Computed values

| crystal | symmetry | functional | result |
|---|---|---|---|
| In5Al2As4P3 | R3m | HSE06 | calculated band gap 1.07 eV |
| Ga2BP3 | I-4m2, #119 | PBEsol | energy of formation -0.22 eV per atom |